## MgNi2In (P4/mmm), neutral Ni vacancy, 32-atom cell
AM05 results
density of states within about 0.4 eV of the Fermi level: 0.538 states/eV per atom

## hexagonal As2CuNiSr2 (#187)
rev-vdW-DF2 results
remark: doubtful
density of states within about 0.4 eV of the Fermi level: 0.395 states/eV per atom